Simulation summary

r²SCAN gives an O atom (bonded to 3 In and 1 Ga; 3.07 Å from the defect) at an O vacancy (charge 0; the missing O was bonded to 2 In and 1 Ga; nearest metals Ga at 1.6 Å, In at 1.9 Å, In at 2.6 Å, Ga at 3.1 Å and In at 3.6 Å) in a-In-Ga-O (cation ratio In:Ga = 2:1) (remark: such values missed their lab check; a learned potential made the glass) a ¹⁷O quadrupole coupling constant (C_Q) of 4.37 MHz and an asymmetry parameter η of the electric field gradient tensor of 0.77.

RPBE//rev-vdW-DF2 gives the reaction Si3H8* → SiH3SiHSiH3* + H* on Si-terminated NbSi2(10-12) precovered with 7.8 CH3 per nm² (1.53 nm² cell) (remark: not checked against measurements; the surface itself rearranges; it may split as it lands; the layer rearranges into a higher form than its reference, and a lower one may exist; an adsorbed state may be short-lived; may include a further rebuilding of the surface) a ΔE_rxn (species adsorbed separately) of 1.50 eV.

r2SCAN+rVV10 on r2SCAN geometries gives one impact of a neutral 50 eV Ar atom on p(2×1)-O/Mo(110) with O at 0.5 ML in 3-fold hollow sites (incident at 75° from the normal, on a line that passes 1.77 Å from O 1.1 Å above the top and 0.94 Å from O 1.1 Å above the top, slab at 0 K) (remark: not checked against measurements; one trajectory, not a mean) a ΔE from the pre-impact slab and free projectile to the relaxed slab and everything that left it, at rest of 0.43 eV.

r²SCAN predicts that substitutional Sb on a threefold-coordinated C site with three Si neighbors near the 4H-SiC/SiO2 interface (polar faces) (1.0 Å into the 4H-SiC from interface 2, the C face, (000-1), of 4H-SiC against SiO2) (remark: one site in one model; its depth differs with its charge; the same calculation in HSE06 missed its lab check) has a (+1/0) charge transition level above the VBM of 4H-SiC of 0.28 eV.

LAK on r2SCAN geometries predicts that an O atom (neighbours Ga at 1.94 Å (which has 5 O), Zn at 1.97 Å (4 O), In at 2.20 Å (5 O), In at 2.33 Å (4 O); 2.62 Å from the defect) at an O vacancy with one H 2.5 Å away (charge 0; as H on metal; the missing O was bonded to 2 In and 2 Zn; the metals nearest to the vacant site are In at 2.3 Å, Zn at 2.4 Å, Zn at 2.4 Å, In at 2.8 Å and Zn at 2.9 Å) in amorphous InGaZnO4 (remark: a learned potential made the glass; it may ionize in a larger cell; this form is never the stable one in HSE06) has a s-like net spin within the atom's PAW radius of 0.010 electrons and an on-site p spin magnetisation within the PAW radius of 0.043 electrons.

r²SCAN gives Cu occupying a Si site at the coincidence-site-lattice Σ5 (210)[001] symmetric tilt boundary in fluorite NiSi2 (substituting on the most open Si site, one solute atom per 1.30 nm²) (remark: not checked against measurements; the solute relaxes over 1 Å off that site) an E_seg relative to a substitutional site in bulk NiSi2 (negative if bound) of 0.54 eV.

rev-vdW-DF2 predicts that CHCCCHCO* dissociation to CHCCCHC* + O* at the (100) surface of iridium (remark: this method missed its lab check) has an activation energy from the adsorbed reactant of 0.95 eV.

RPBE//rev-vdW-DF2 predicts that the reaction Ti(CH3)Cl3* + Al* → Ti(CH3)Cl2* + AlCl* on Al-terminated γ-TiAl(110) precovered with 17.5 Al per nm² (1.37 nm² cell) (remark: only an estimate, as no saddle converged; it binds differently on the clean surface; the top lies below the separated reactants or products) has an ETS(covered) − ETS(clean), both relative to the gas phase of 0.88 eV.

rev-vdW-DF2 gives CH3CH2I* → CH3CHI* + H* on Rh(111) precovered with 9.9 F/nm² (1.01 nm² cell) (remark: this method missed its lab check on clean surfaces' barriers) an activation energy from the adsorbed reactant of 0.81 eV.

ωB97M-V//r2SCAN+rVV10 gives the reaction Ga(OCH3)2* + F* + CH3OH(g) → Ga(OCH3)3* + HF(g) at the added Ga atom (originally bonded to 6 F) on GaF3(01-12) with a single extra GaF3 formula unit (2.01 nm² cell) (remark: not checked against measurements) an energy change on ligand uptake of -0.15 eV.

PBEsol on HSE06 geometries predicts that a Si vacancy (charge -1; spin moment 1 μB; 2.1 Å into the Si from the interface; nearest its centre are Si at 0.8 Å, Si at 2.1 Å and O at 2.2 Å) in a stack of SiO2/Si(001) at 1.5% biaxial tensile strain (remark: atoms' shifts narrowly missed their lab check; one small model of the interface; atoms move off their sites) has an initial-state shift in the 2p binding energy of one silicon atom caused by the defect centered 4.0 Å away of -0.46 eV, an initial-state shift in the 2p binding energy of one silicon atom caused by the defect centered 4.1 Å away of -0.41 eV, an initial-state Si 2p BE shift due to the defect for the atom with the lower of 2 distinct values 4.2 Å from its center of -0.41 eV and a defect-induced Si 2p XPS binding energy shift in the initial-state approximation for the one atom of the higher-valued of 2 types located 4.2 Å from the center of the defect of -0.26 eV.

HSE06 on r2SCAN geometries predicts that an O atom (bonded to 1 In and 2 Zn; 3.72 Å from the defect) at an O vacancy with one H 2.4 Å away (charge -1; as H on metal; the missing O was bonded to 2 In, 1 Ga and 1 Zn; the metals nearest to the vacant site are In at 1.7 Å, Ga at 1.9 Å, Zn at 2.3 Å, In at 2.6 Å and Zn at 3.4 Å) in amorphous indium gallium zinc oxide with an atomic ratio of In:Ga:Zn = 1:3:6 (remark: such values missed their lab check; a learned potential made the glass; it may ionize in a larger cell; metals trap two of the electrons, and in HSE06 such forms are almost never as stable as charge +1) has a ¹⁷O quadrupole coupling constant (C_Q) of 4.65 MHz.

r2SCAN+rVV10 gives one F atom on free-standing graphene with a Stone-Wales defect (remark: bonds of the sheet break open; the atom probably desorbs more easily than it passes) a ΔZPE (transition state minus adsorbed state) for passage through the sheet of 0.02 eV.

r2SCAN with a full core hole predicts that an O atom (neighbours Ga at 1.94 Å (which has 4 O), In at 2.10 Å (5 O), In at 2.16 Å (6 O); 1.68 Å from the defect) at an O vacancy (charge +2; the missing O was bonded to 4 In; nearest metals In at 2.3 Å, In at 2.4 Å, In at 2.4 Å, Zn at 2.8 Å and In at 3.3 Å) in amorphous indium gallium zinc oxide with an atomic ratio of In:Ga:Zn = 1:1:2 (remark: such values missed their lab check; a learned potential made the glass; includes a lasting rearrangement of the glass) has an O K-edge absorption onset shift relative to the same atom without the defect of -0.69 eV and an O K-edge absorption centroid shift relative to the same atom without the defect of -0.30 eV.

HISS gives the P_Si-V_Si associate in alpha-quartz SiO2 (net spin 1 μB at charge -2 and 0 μB at charge -3, in a metastable form at charge -2) (remark: one charge is never the lowest (negative U); an unsure charge correction; such values missed their lab check) a lattice relaxation energy in charge state -2, starting from the relaxed structure of charge state -3 of 1.45 eV, a Huang–Rhys factor in charge state -2, starting from the geometry of charge state -3 of 48, an effective mode energy in charge state -2, one-dimensional -2/-3 configuration coordinate of 25 meV, a lattice relaxation energy in charge state -3, starting from the relaxed structure of charge state -2 of 1.47 eV, a Huang–Rhys factor in charge state -3, starting from the geometry of charge state -2 of 46 and an effective mode energy in charge state -3, one-dimensional -2/-3 configuration coordinate of 26 meV.

HSE06 on r2SCAN geometries gives an O atom (bonded to 3 In and 1 Zn; 2.71 Å from the defect) at two interstitial H from a split H2 (charge 0; as one H on metal and a hydroxyl; the metals nearest to either H are In at 1.9 Å, Zn at 2.4 Å, Zn at 2.4 Å, Zn at 2.5 Å and Zn at 2.5 Å) in amorphous indium gallium zinc oxide with an atomic ratio of In:Ga:Zn = 2:1:2 (remark: such values missed their lab check; a learned potential made the glass) a ¹⁷O quadrupole coupling constant (C_Q) of 3.18 MHz.

r2SCAN ΔSCF on r2SCAN+rVV10 geometries predicts that a surface Ti atom (bonded to 4 O, and to 2 N of the adsorbate; 1.4 Å below the adsorbate-free surface's top heavy atom) beside the adsorbed product of the step OH* + N2H4 → NHNH2* + H2O on hydroxylated anatase TiO2 (001) facet with 4.7 singly coordinated OH groups per nm² (coverage 0.78 per nm²) (remark: the real surface's full reconstruction is left out; the product may have lower forms; less sure for a transition metal in a compound) has a Ti 2p3/2 chemical shift referenced to the substrate's own Ti 2p3/2 line of -0.69 eV, a Ti 2p3/2 core-level shift excluding final-state screening, relative to the same line of the substrate of -0.83 eV and a final-state relaxation term in BE(Ti 2p3/2) − BE(substrate Ti 2p3/2) of 0.14 eV.

rev-vdW-DF2 predicts that the reaction Sc(MeCp)3* → Sc(MeCp)2* + (MeCp)* on Al/Sc-terminated Al3Sc(111) precovered with 2.5 CH3CH(CH2)CH3 per nm² (2.03 nm² cell) (remark: this method missed its lab check on clean surfaces' barriers; the barrier may be too high, as the path starts above the reactants' lowest state; only an estimate, as no saddle converged) has an activation energy from the adsorbed reactant of 1.37 eV.

transition-state theory on rev-vdW-DF2 with r2SCAN+rVV10's prefactor predicts that an individual Re atom on an uncovered MgO(100) substrate (remark: the same calculation in r2SCAN+rVV10 missed its lab check on barriers; assumes that the spin changes freely along the path) has a jump rate per path along the easiest diffusion direction at 25 °C of 2000 s⁻¹, a jump rate per path along the easiest diffusion direction at 100 °C of 140000 s⁻¹, a jump rate per path along the easiest diffusion direction at 250 °C of 1.9e+07 s⁻¹ and a jump rate per path along the easiest diffusion direction at 400 °C of 2.8e+08 s⁻¹.

PBEsol gives the band of the twist of NH2 bonded to Hf and Si (mixed with the rock of NH2 bonded to Hf and Si; the 3rd highest in wavenumber of 3 such; one mode per cell) at the reacting site after the step N-H* + HfBr4 → N-HfBr3* + HBr on β-Si3N4(0001) with 6.0 NH2/nm² and 6.0 NH/nm² (1.5 nm² cell) (remark: not checked against measurements; the product may have lower forms; less sure, as it couples to atoms that were held; rough, from few k-points) an infrared intensity per cell, sum of the two in-plane polarizations of 14 km/mol.

r²SCAN predicts that an extra Zn atom in amorphous SiOCN with 11% H (charge 0, mean over cells' lowest sites) (remark: the glass is a bond-switching model) has an electrons lost by Zn according to Bader charge analysis of 0.82 e and a net spin moment of 0.0 μB.

HSE06 ΔSCF gives a Si atom (bonded to 3 O at 1.62 to 1.65 Å and 1 Si at 2.39 Å; 1.2 Å from the defect's centre; 6.1 Å into the amorphous HfSiO4 from the interface) at an O vacancy (charge 0; 5.7 Å into the amorphous HfSiO4 from the interface) in a stack of (001)Si/HfSiO4 structure (remark: atoms' shifts narrowly missed their lab check; one small model of the interface; the frozen core made Si's shifts 12% too large in test molecules) a ΔEB(Si 2p) relative to the same atom in the defect-free system of -0.57 eV.

r2SCAN+rVV10 gives Nb_5 cluster on the clean ZrN(100) surface (lowest flat-lying form) a shortest Nb-Nb distance in the cluster of 2.54 angstrom, a d_min(N_surf) of 2.04 angstrom, a cluster charge by Bader (QTAIM) partitioning of 0.15 e, a ms of the cluster (Hirshfeld, net) of 3.4 μB and a cluster/support interaction energy with the isolated cluster kept at its adsorbed geometry (positive for attraction) of 16.11 eV.

optB86b-vdW on r2SCAN geometries gives Ga diffusion via vacancies in Ti2AlC (P63/mmc) (on Al's site, paired with a vacancy of Al) (remark: the same calculation in r2SCAN missed its lab check; diffusion in real samples may be far faster) an Ea for diffusion, equilibrium cv, vs. bulk Al of 3.75 eV.

one-shot HSE06 on r2SCAN+rVV10 orbitals and geometries predicts that an isolated slab with 6 metal-atom layers built from bulk P42/nmc ZrO2 in the (001) orientation (indexed on a 3.6 × 3.6 × 5.2 Å cell, bare) (remark: not checked against measurements; it may have no barrier to the lower form; only metastable) has a surface energy γ (mean of both faces) of 1.3 J/m^2 and a ΔE_tot w.r.t. the bulk P21/c phase of 437.9 meV per cation.

optB86b-vdW on r2SCAN geometries predicts that Ni diffusion via vacancies in ZrSi2 (Cmcm) (on Zr's site, paired with a vacancy of Zr, axes c < a < b) (remark: not checked against measurements; activation energies built on it missed their lab check) has an activation energy for migration in the [100] direction of 3.71 eV, an upper bound on the migration barrier within the (010) plane of 3.84 eV, an upper bound on the migration barrier for three-dimensional diffusion of 5.23 eV and a peak energy of the highest impurity–vacancy exchange step, measured from the most strongly bound impurity–vacancy pair of 1.84 eV.

DD-RSH-CAM gives an Au_i center in alpha-quartz GeO2 (remark: a lower state may be missing; the carriers may be the host's own; a charge may not be stable; this method missed its lab check) a maximum stable charge state, q_max of 4 e.

HSE06 predicts that oxygen vacancy near the a-Y2O3/a-SiO2 interface (5.6 Å into the amorphous SiO2 from interface 1, at a site bonded to 2 Si) (remark: one site in one model; includes a wider rearrangement of the stack; an unsure charge correction; this method missed its lab check; includes rebonding) has a total mass-weighted displacement, +2/0 of 19.9 amu^½ Å.

PBEsol ΔSCF on r2SCAN+rVV10 geometries gives an N atom (bonded to 3 H, and to Cu of the surface) of intact adsorbed NH3 on uncovered (100) face of copper (coverage 0.99 per nm²) a binding energy of the N 1s photoemission line (zero at the Fermi level, calibrated using one measured line) of 400.11 eV.

r2SCAN on r2SCAN+rVV10 geometries gives the reaction Si-O + HBr → Si-Br + H-O of one molecule with one Si-O bond in B/P co-doped amorphous silica (3 B and 2 P per 14 Si, Si28B6P4O75 supercell) (at one 1.62 Å bond picked for a low transition state, with the attacked Si bonded to 4 O, and the leaving O to 1 B and 1 Si at an angle of 123° to the bond) (remark: not checked against measurements; the glass is a bond-switching model) a pre-reactive complex energy relative to the separated reactants (free molecule and empty glass) of 0.01 eV.

HSE06 predicts that Cu on Hf's site in HfSiO4 (I41/amd) (charge 0, spin 3/2, about Cs symmetry, nucleus: Cu with 6 O at 1.98 to 2.18 Å, part of the defect and with the most spin) (remark: not checked against measurements; a lower, rearranged state exists; the ground state is unsure) has a ⁶³Cu quadrupole coupling constant CQ of -8.10 MHz and a ηQ of 0.46.

LAK on r2SCAN geometries gives an O atom (bonded to 1 In and 2 Ga at 1.88 to 2.14 Å) in amorphous In-Ga oxide (In:Ga = 1:5) (defect-free, quenched sample 8) (remark: such values missed their lab check; a learned potential made the glass) a ¹⁷O quadrupole coupling constant (C_Q) of 5.05 MHz.